First-principles data

Task: estimate the DFT (r2SCAN) result for Zr2Au [I4/mmm].
Answer: lowest plasma frequency of any direction 3.55 eV, highest plasma frequency of any direction 3.72 eV, plasma frequency along a 3.72 eV, plasma frequency along b 3.72 eV, plasma frequency along c 3.55 eV and root-mean-square Fermi velocity 5.17 10⁵ m/s